When Pd8Cu2In(001) (C2/m, #12) (film thickness 11.8 Å) is calculated with r²SCAN, the electronic DOS in a window of about ±0.2 eV centered on the Fermi energy is 0.824 states/eV per atom.
We ran r2SCAN+D3(BJ)-ATM on Zr2PdH2 (I4/mmm, #139) and found that its electronic DOS in a window of about ±0.2 eV centered on the Fermi energy is 0.639 states/eV per atom.
We ran HSE on TiMo8(010) (C2/m, #12) (film thickness 6.6 Å) and found that its electronic DOS in a window of about ±0.2 eV centered on the Fermi energy is 0.766 states/eV per atom.
We ran r2SCAN+SOC on Mg3Y3Au2Ga(10-10) (P-62m, #189) (film thickness 6.6 Å) and found that its electronic DOS in a window of about ±0.2 eV centered on the Fermi energy is 0.920 states/eV per atom.
When Ti2NbSi6 (C222, #21) is calculated with r²SCAN, the electronic DOS in a window of about ±0.2 eV centered on the Fermi energy is 0.287 states/eV per atom.
When MoCu4 (I4/mmm, #139) is calculated with HSE, the electronic DOS in a window of about ±0.2 eV centered on the Fermi energy is 0.306 states/eV per atom.
We ran GGA-PBEsol on WPd3(100) (I4/mmm, #139) (film thickness 5.8 Å) and found that its electronic DOS in a window of about ±0.2 eV centered on the Fermi energy is 1.113 states/eV per atom.
We ran LDA on Ti2CrAg (P4/mmm) and found that its electronic DOS in a window of about ±0.2 eV centered on the Fermi energy is 0.963 states/eV per atom and its average band velocity magnitude at EF is 2.981 10⁵ m/s.
When SrCuP (P-6m2, #187) is calculated with r2SCAN+SOC, the electronic DOS in a window of about ±0.2 eV centered on the Fermi energy is 0.193 states/eV per atom and the average band velocity magnitude at EF is 3.267 10⁵ m/s.
When Ni3Cu7 (C2/m, #12) is calculated with r2SCAN+rVV10, the electronic DOS in a window of about ±0.2 eV centered on the Fermi energy is 0.587 states/eV per atom.
When the (100) surface of TiPtNiZn (I-4m2) (5.7 Å film) is calculated with GGA-PBEsol, the electronic DOS in a window of about ±0.2 eV centered on the Fermi energy is 0.929 states/eV per atom.
We ran r²SCAN on Sr5AgZn4(110) (P4/mmm, #123) (film thickness 5.4 Å) (remark: doubtful) and found that its electronic DOS in a window of about ±0.2 eV centered on the Fermi energy is 0.702 states/eV per atom.
We ran GGA-PBEsol on a (001) thin film of IrRh2 (thickness ≈ 11 Å, Cu substituted for the outermost Ir) and found that its electronic DOS in a window of about ±0.2 eV centered on the Fermi energy is 1.367 states/eV per atom.
We ran GGA-PBEsol on La2Pd6P(0001) (R-3m, #166) (film thickness 5.7 Å) and found that its electronic DOS in a window of about ±0.2 eV centered on the Fermi energy is 0.452 states/eV per atom.
We ran LDA on the (11-20) surface of Mo2Ru5 (R-3m) (5.4 Å film) and found that its electronic DOS in a window of about ±0.2 eV centered on the Fermi energy is 1.230 states/eV per atom.
When SrMg2SnSi(100) (I4mm, #107) (film thickness 9.2 Å) is calculated with LDA, the electronic DOS in a window of about ±0.2 eV centered on the Fermi energy is 0.344 states/eV per atom.
When ordered W0.5Mo0.5Ge2(010) (Cmmm, #65) (film thickness 8.2 Å) is calculated with r²SCAN, the electronic DOS in a window of about ±0.2 eV centered on the Fermi energy is 0.555 states/eV per atom.
We ran HSE03 on a nanosheet of Ti2Sn3S6Se4 (C2/m, #12) (1 layer thick) and found that its electronic DOS in a window of about ±0.2 eV centered on the Fermi energy is 0.155 states/eV per atom.
We ran HSE on Pt2GaSi(001) (P21/m, #11) (film thickness 12.5 Å) and found that its electronic DOS in a window of about ±0.2 eV centered on the Fermi energy is 0.237 states/eV per atom.
We ran r2SCAN+SOC on BaPdGe3 (I4mm, #107) and found that its electronic DOS in a window of about ±0.2 eV centered on the Fermi energy is 0.363 states/eV per atom.
We ran r2SCAN+D3(BJ) on a nanosheet of NbSn2S6 (C2/m, #12) (N = 2 layers) and found that its electronic DOS in a window of about ±0.2 eV centered on the Fermi energy is 0.215 states/eV per atom.
When a sheet of Ta7Se12 (C2/m) (2 layers) is calculated with HSE06+D3(BJ), the electronic DOS in a window of about ±0.2 eV centered on the Fermi energy is 0.343 states/eV per atom.
We ran BEEF-vdW on CoAuIn3(11-20) (P3m1, #156) (film thickness 6.7 Å) and found that its electronic DOS in a window of about ±0.2 eV centered on the Fermi energy is 0.677 states/eV per atom.
When Mg4GaSn5 (P4/mmm) is calculated with HSE, the electronic DOS in a window of about ±0.2 eV centered on the Fermi energy is 0.377 states/eV per atom.
We ran HSE06+D3(BJ) on a nanosheet of HfNb2Se6 (C2/m, #12) (1 layer thick) and found that its electronic DOS in a window of about ±0.2 eV centered on the Fermi energy is 0.360 states/eV per atom.
When Ti4Pd4Zn(001) (I4/mmm, #139) (film thickness 7.6 Å) is calculated with r2SCAN+SOC, the electronic DOS in a window of about ±0.2 eV centered on the Fermi energy is 1.043 states/eV per atom.
When Hf4FePt(101) (P4/mcc, #124) (film thickness 4.2 Å) is calculated with vdW-DF3-opt2, the electronic DOS in a window of about ±0.2 eV centered on the Fermi energy is 1.245 states/eV per atom.
We ran HSEsol on BaPd2InGe(100) (P4/nmm, #129) (film thickness 4.5 Å) and found that its electronic DOS in a window of about ±0.2 eV centered on the Fermi energy is 0.367 states/eV per atom.
We ran rev-vdW-DF2 on Ru3CuAl2(10-10) (P-3m1, #164) (film thickness 7.3 Å) and found that its electronic DOS in a window of about ±0.2 eV centered on the Fermi energy is 0.739 states/eV per atom.
When SrLaO4(010) (Cm, #8) (film thickness 10.1 Å) is calculated with BLYP, the electronic DOS in a window of about ±0.2 eV centered on the Fermi energy is 1.204 states/eV per atom.
We ran HSE on MgSc4Al5(101) (P4/mmm, #123) (film thickness 12.5 Å) and found that its electronic DOS in a window of about ±0.2 eV centered on the Fermi energy is 0.448 states/eV per atom.
We ran GGA-PBEsol on the (100) surface of CdSnZn2Te4 (C2/m) (6.8 Å film) and found that its electronic DOS in a window of about ±0.2 eV centered on the Fermi energy is 0.240 states/eV per atom.